Calculated properties

crystal; space group; functional; bulk modulus [GPa]
tetragonal intermetallic Hf2Ti2Nb2Mo3; I4/mmm, no. 139; GGA-PBE; 145